{"formula": "S5 Se3 Sn3 Ti1", "sg": "P1, no. 1", "xc": "r2SCAN+D3(BJ)", "lattice constant a [Å]": 3.659, "lattice constant b [Å]": 6.398, "lattice constant c [Å]": 12.53}
{"formula": "Ga2 N1 Ti6", "sg": "P4/mmm, no. 123", "xc": "GGA-PBEsol", "density of states within about 0.4 eV of the Fermi level [states/eV per atom]": 1.059}
{"formula": "Cr1 Hf1 N4 V1 Zr1", "sg": "Pmm2, no. 25", "xc": "HISS", "volume [Å³/atom]": 11}
{"formula": "C4 K3 N4 O2 Tc1", "sg": "P-1, no. 2", "case": "neutral K vacancy (6-fold site), vs. pure elements, 28 atoms/cell", "xc": "GGA-PBEsol", "remark": "doubtful", "formation energy [eV]": 5.1}
{"formula": "Cu1 La2 Ni1 O6", "sg": "R-3, no. 148", "xc": "GGA-PBEsol", "remark": "without LO-TO splitting", "highest zone-center phonon frequency [cm-1]": 610}
{"formula": "wolframite-type scandium tantalate", "sg": "P2/c, no. 13", "case": "Ta-site Ir, 12.5% Ir-doped", "xc": "r2SCAN+rVV10", "net spin moment of the cell [μB]": 2, "largest spin moment on one atom [μB]": 0.928}
{"formula": "Ti2VC2", "sg": "C2/m", "case": "neutral V vacancy, 30-atom cell, from the pure elements", "xc": "GGA-PBEsol", "formation energy [eV]": 4.1}
{"formula": "Ga13 Mg3", "sg": "Amm2, no. 38", "case": "Ga-site Zn (site 3 of 7), substituted fraction x = 1/26", "xc": "SOGGA11", "density of states within about 0.4 eV of the Fermi level [states/eV per atom]": 0.361}
{"formula": "Hf3Zr2C2N3", "sg": "C2/m", "case": "Sn substituting for Zr, 1 in 6", "xc": "r²SCAN", "density of states within about 0.4 eV of the Fermi level [states/eV per atom]": 0.231}
{"formula": "Al1 B2 Ga1 N4", "sg": "P3m1, no. 156", "case": "Ga-site Pb (site 2 of 2), 25% Pb-doped", "xc": "PBE0", "remark": "doubtful", "net spin moment of the cell [μB]": 0.280, "largest spin moment on one atom [μB]": 0.102}
{"formula": "Fe1 Ge3", "sg": "P-1, no. 2", "xc": "MACE-MPA-0 (machine-learned potential)", "remark": "without LO-TO splitting", "highest zone-center phonon frequency [cm-1]": 235}
{"formula": "Pd3 Sb4 U3", "sg": "I-43d, no. 220", "xc": "mTASK", "remark": "doubtful: the moment doesn't fit the electron count, so bands are partly filled on this k-mesh", "largest spin moment on one atom [μB]": 2.250}
{"formula": "B2 Ti1 W1", "sg": "Amm2, no. 38", "xc": "r²SCAN", "remark": "doubtful: it includes the strain energy of another functional's geometry", "formation energy [eV/atom]": -0.8}
{"formula": "As1 Ga4 In1 P4", "sg": "Cm, no. 8", "case": "Ga-site Si (site 3 of 4), substituted fraction x = 1/12", "xc": "GGA-PBEsol", "substitution energy [eV]": 1.3}
{"formula": "C15 YbCo2", "case": "Co-site Al, substituted fraction x = 1/16", "xc": "PBEsol+SOC", "remark": "4f moments left out", "density of states within about 0.4 eV of the Fermi level [states/eV per atom]": 1.145, "net spin moment of the cell [μB]": 17.16, "largest spin moment on one atom [μB]": 1.350, "largest orbital moment on one atom, in size [μB]": 0.108}
{"formula": "C4 Mo1 Nb1 Si2", "sg": "P3m1, no. 156", "case": "Mo-site Al, substituted fraction x = 1/4", "xc": "LDA", "density of states within about 0.4 eV of the Fermi level [states/eV per atom]": 0.431}
{"formula": "In3 Sb1 Te6", "sg": "P21/m, no. 11", "xc": "r2SCAN+D4", "theoretical widest gap near the Fermi level [eV]": 0.227, "theoretical gap between filled and empty levels [eV]": 0.227}
{"formula": "Al5 Co2 Ir2 Ni1", "sg": "P2/m, no. 10", "case": "(110) slab, 7.9 Å slab", "xc": "BEEF-vdW", "work function [eV]": 4.6}
{"formula": "Al1 Fe3 Ga1", "sg": "R-3m, no. 166", "xc": "r²SCAN", "remark": "doubtful: it includes the strain energy of another functional's geometry", "formation energy [eV/atom]": -0.1}
{"formula": "Nb2 Si2 Ti1", "sg": "P4/mbm, no. 127", "case": "Si-site Ge, substituted fraction x = 1/12", "xc": "r2SCAN+SOC", "density of states within about 0.4 eV of the Fermi level [states/eV per atom]": 0.334}
{"formula": "Ba1 O6 Rh1 Te1", "sg": "P312, no. 149", "case": "(11-20) slab, 7.8 Å slab", "xc": "HSE", "net magnetic moment [μB/atom]": 0.1}
{"formula": "La4 Ni1 Pd3 Zn2", "sg": "Cm, no. 8", "xc": "GGA-PBEsol", "formation energy [eV/atom]": -0.6}
{"formula": "Al1 Au1 S2", "sg": "P42/m, no. 84", "xc": "WC", "hole mass (harmonic mean over directions) [m_e]": 0.926}
{"formula": "Cu2 O4 S2 Sb2 Y1", "sg": "I4/mmm, no. 139", "xc": "LDA", "density of states within about 0.4 eV of the Fermi level [states/eV per atom]": 0.294}